Mg3Zn4O7 [C2/m, monoclinic], v_Zn^× (site 2 of 2), calculated in a cell of 28 atoms / DD-RSH-CAM (remark: doubtful: the run may have ended in a false, metastable or unconverged electronic or spin state) / computed maximum bandgap in the neighbourhood of the Fermi energy 3.355 eV / computed HOMO-LUMO energy gap ΔE_HL 0.000 eV / highest spin moment of any atom 0.661 Bohr magnetons
In4GaP4As(010) surface [Imm2, orthorhombic], 8.2 Å thick layer / DFT-PBEsol / ⟨d_NN⟩ 2.483 Å / geometric slab thickness excluding atomic radii 6.876 Å / shortest interatomic distance 2.335 Å
TmPtP [P-6m2, hexagonal], P_Pt^×, calculated in a cell of 24 atoms / HISS / density of states N(E) averaged over approximately E_F ± 0.4 eV 0.273 states/eV per atom / spin polarization near the Fermi level -2.26 % / M_tot per cell 16.25 Bohr magnetons / highest spin moment of any atom 2.011 Bohr magnetons
Zr3NiCu2Al3 [P31m, trigonal], Cu_i^×, calculated in a cell of 27 atoms / DFT-PBEsol / density of states N(E) averaged over approximately E_F ± 0.4 eV 0.568 states/eV per atom